DFT results

compound & symmetry & theory & result \\
\hline
AmBiCaSrO6 & P-1 & r2SCAN & net spin moment 0.00 μB/atom \\
Heusler LuPd2In & Fm-3m & r2SCAN & mean Bader basin volume V_Bader of Lu 13.7 Å^3; mean Bader basin volume V_Bader of Pd 20.9 Å^3; mean Bader basin volume V_Bader of In 18.5 Å^3 \\
Y4RhZn2Al & R-3m & r2SCAN & volume-normalised absorption cross-section of a small spherical particle in water over 400–700 nm 16 μm²/μm³; volume-normalised absorption cross-section of a small spherical particle in water over 700–1350 nm 7.3 μm²/μm³ \\
Mg2Ni3In2 & R3m & r2SCAN & ε_1 at 633 nm -6.9; imaginary part of the dielectric function at 633 nm 10 \\
Th2Mn2Ge2C & C2/m & r2SCAN & modulus of the Mn atomic spin moment with SO coupling 2.85 μB \\
Ir2MnTe6 & C2/m & r2SCAN & resistivity × MFP, worst axis 38.6 ×10⁻¹⁶ Ω m²; spin polarisation of the current 0.0 % \\
Mg2Au2In & P4/mbm & r2SCAN & resistivity × MFP, worst axis 13.0 ×10⁻¹⁶ Ω m² \\
Na2KBO3 & Pmmn & r2SCAN & m*_DOS (electrons) 0.52 mₑ; effective conduction band density of states (300 K) 9.3e+18 cm^-3; energy separation to the next conduction band 2.67 eV; hole eff. mass 2.7 mₑ; m*_DOS,h 3.2 mₑ; valence-band effective DOS at 300 K 1.4e+20 cm^-3 \\
Al2Pd2Ca3 & Pbcm & r2SCAN & Pd–Al nearest-neighbor distance 2.56 Å; Ca–Pd nearest-neighbor distance 3.00 Å; Ca–Al nearest-neighbor distance 3.05 Å \\
AlGa2La8 & C2/m & r2SCAN & ε″ (interband, 3 eV) 9.3; ε″ (interband, 5 eV) 4.9 \\
In2ZrHf & P4/mmm & r2SCAN & free-carrier plasma frequency 4.90 eV; RMS Fermi velocity 5.96 ×10⁵ m/s; product of resistivity and mean free path 12.6 ×10⁻¹⁶ Ω m²; smallest principal plasma frequency 4.27 eV; plasma frequency along the direction where it is highest 5.18 eV; ρλ along the most favorable axis 11.3 ×10⁻¹⁶ Ω m² \\
TiMn2Li3Se6 & C2/m & HSE06 & calculated single-spin-channel band gap 1.53 eV \\